Simulation summary

According to GGA-PBEsol, MgBe3S3Se in Pmm2, #25 (same cell size and shape as CdBe3S3Se) has a Hill shear modulus of 41.08 GPa, an E_VRH of 103.8 GPa, a Hill-averaged Poisson ratio of 0.264, a polycrystalline P-wave velocity of 6.838 km s⁻¹ and an aggregate shear-wave velocity V_S of 3.872 km s⁻¹.